Q: What does r²SCAN+rVV10 give for ZrO₂ (polar orthorhombic, No. 29) doped with Sr and Ta on 6.25% and 12.5% of the cation sites respectively (stress-free, one quasi-random Zr26Ta4Sr2O64 cell, single domain, axis 1 the long one and 3 along the polarization as counted from fluorite) (remark: not checked against measurements)?
A: The elastic constant C11 is 315 GPa, the elastic constant C22 is 362 GPa, the elastic constant C33 is 373 GPa, the elastic constant C23 is 128 GPa, the elastic constant C13 is 103 GPa and the elastic constant C12 is 126 GPa.

Q: What does r²SCAN+rVV10 give for ZrO₂ (polar orthorhombic, No. 29) doped with Ca and Nb on 6.25% and 12.5% of the cation sites respectively (stress-free, one quasi-random Zr26Nb4Ca2O64 cell, single domain, axis 1 the long one and 3 along the polarization as counted from fluorite) (remark: not checked against measurements)?
A: The elastic constant C11 is 329 GPa, the elastic constant C22 is 368 GPa, the elastic constant C33 is 368 GPa, the elastic constant C23 is 125 GPa, the elastic constant C13 is 105 GPa and the elastic constant C12 is 127 GPa.

Task: estimate the LDA result for w-ZnS:Cd with Cd at 8.33% of cation sites (stress-free, one quasi-random Zn44Cd4S48 cell, single domain) (remark: not checked against measurements).
Answer: elastic constant C11 132 GPa, elastic constant C12 65 GPa, elastic constant C13 51 GPa, elastic constant C33 157 GPa and elastic constant C44 29 GPa

Task: estimate the r2SCAN result for polar orthorhombic (Pca21) HfO2 with Mg on 6.25% of the cation sites and compensating vacancies on 3.12% of the O sites ((111) film at -2% biaxial strain, one quasi-random Hf30Mg2O62 cell, single domain, axis 1 the long one and 3 along the polarization as counted from fluorite) (remark: not checked against measurements).
Answer: elastic constant C11 401 GPa, elastic constant C22 410 GPa, elastic constant C33 417 GPa, elastic constant C23 143 GPa, elastic constant C13 128 GPa and elastic constant C12 163 GPa

Q: What does HSE06 give for Hf₀.₅Zr₀.₅O₂ (polar orthorhombic, No. 29) doped with Mg and Nb on 6.25% and 12.5% of the cation sites respectively (stress-free, one quasi-random Hf13Zr13Nb4Mg2O64 cell, single domain, axis 1 the long one and 3 along the polarization as counted from fluorite) (remark: not checked against measurements)?
A: The elastic constant C11 is 293 GPa, the elastic constant C22 is 386 GPa, the elastic constant C33 is 384 GPa, the elastic constant C23 is 120 GPa, the elastic constant C13 is 73 GPa and the elastic constant C12 is 109 GPa.

Task: estimate the r2SCAN result for ZrO₂ (polar orthorhombic, No. 29) doped with La and V on 3.12% and 3.12% of the cation sites respectively (stress-free, one quasi-random Zr30LaVO64 cell, single domain, axis 1 the long one and 3 along the polarization as counted from fluorite) (remark: not checked against measurements).
Answer: elastic constant C11 281 GPa, elastic constant C22 365 GPa, elastic constant C33 360 GPa, elastic constant C23 125 GPa, elastic constant C13 85 GPa and elastic constant C12 110 GPa

Q: What does HSE06 give for HfO₂ (polar orthorhombic, No. 29) doped with Ba and W on 3.12% and 3.12% of the cation sites respectively (stress-free, one quasi-random Hf30BaWO64 cell, single domain, axis 1 the long one and 3 along the polarization as counted from fluorite) (remark: not checked against measurements)?
A: The elastic constant C11 is 267 GPa, the elastic constant C22 is 383 GPa, the elastic constant C33 is 371 GPa, the elastic constant C23 is 125 GPa, the elastic constant C13 is 69 GPa and the elastic constant C12 is 107 GPa.

Task: estimate the r2SCAN result for ZrO₂ (polar orthorhombic, No. 29) doped with La and V on 9.38% and 9.38% of the cation sites respectively (stress-free, one quasi-random Zr26La3V3O64 cell, single domain, axis 1 the long one and 3 along the polarization as counted from fluorite) (remark: not checked against measurements; the polar phase is strongly distorted).
Answer: elastic constant C11 193 GPa, elastic constant C22 297 GPa, elastic constant C33 311 GPa, elastic constant C23 115 GPa, elastic constant C13 63 GPa and elastic constant C12 79 GPa

Q: What does PBEsol give for polar o-HfO₂ with 6.25% of the cations replaced by Sn ((001) film at 0% biaxial strain, one quasi-random Hf30Sn2O64 cell, single domain, axis 1 the long one and 3 along the polarization as counted from fluorite) (remark: not checked against measurements)?
A: The elastic constant C11 is 363 GPa, the elastic constant C22 is 393 GPa, the elastic constant C33 is 383 GPa, the elastic constant C23 is 127 GPa, the elastic constant C13 is 104 GPa and the elastic constant C12 is 142 GPa.

Q: What does PBEsol give for vacancy-compensated Mg-doped Pca2₁ Hf₀.₂₅Zr₀.₇₅O₂, Mg on 3.12% of cation sites and vacancies on 1.56% of O sites (stress-free, one quasi-random Zr24Hf7MgO63 cell, single domain, axis 1 the long one and 3 along the polarization as counted from fluorite) (remark: not checked against measurements)?
A: The elastic constant C11 is 352 GPa, the elastic constant C22 is 368 GPa, the elastic constant C33 is 368 GPa, the elastic constant C23 is 125 GPa, the elastic constant C13 is 110 GPa and the elastic constant C12 is 140 GPa.

Task: estimate the PBEsol result for vacancy-compensated Sc-doped Pca2₁ Hf₀.₇₅Zr₀.₂₅O₂, Sc on 12.5% of cation sites and vacancies on 3.12% of O sites (stress-free, one quasi-random Hf21Zr7Sc4O62 cell, single domain, axis 1 the long one and 3 along the polarization as counted from fluorite) (remark: not checked against measurements).
Answer: elastic constant C11 334 GPa, elastic constant C22 383 GPa, elastic constant C33 394 GPa, elastic constant C23 131 GPa, elastic constant C13 111 GPa and elastic constant C12 139 GPa

Task: estimate the PBEsol result for vacancy-compensated Ho-doped Pca2₁ Hf₀.₅Zr₀.₅O₂, Ho on 18.8% of cation sites and vacancies on 4.69% of O sites (stress-free, one quasi-random Hf13Zr13Ho6O61 cell, single domain, axis 1 the long one and 3 along the polarization as counted from fluorite) (remark: not checked against measurements; the polar phase is strongly distorted; a more distorted form of the stress-free polar phase is lower).
Answer: elastic constant C11 300 GPa, elastic constant C22 372 GPa, elastic constant C33 355 GPa, elastic constant C23 129 GPa, elastic constant C13 95 GPa and elastic constant C12 130 GPa

Task: estimate the r2SCAN result for HfO₂ (polar orthorhombic, No. 29) doped with La and W on 6.25% and 3.12% of the cation sites respectively (stress-free, one quasi-random Hf29La2WO64 cell, single domain, axis 1 the long one and 3 along the polarization as counted from fluorite) (remark: not checked against measurements).
Answer: elastic constant C11 312 GPa, elastic constant C22 384 GPa, elastic constant C33 378 GPa, elastic constant C23 127 GPa, elastic constant C13 94 GPa and elastic constant C12 123 GPa

Q: What does LDA give for polar orthorhombic (Pca21) ZrO2 with Sr on 3.12% of the cation sites, compensating vacancies on 1.56% of the O sites and uncompensated vacancies on 3.12% of the O sites (stress-free, one quasi-random Zr31SrO61 cell, single domain, axis 1 the long one and 3 along the polarization as counted from fluorite) (remark: not checked against measurements)?
A: The elastic constant C11 is 363 GPa, the elastic constant C22 is 356 GPa, the elastic constant C33 is 339 GPa, the elastic constant C23 is 124 GPa, the elastic constant C13 is 129 GPa and the elastic constant C12 is 155 GPa.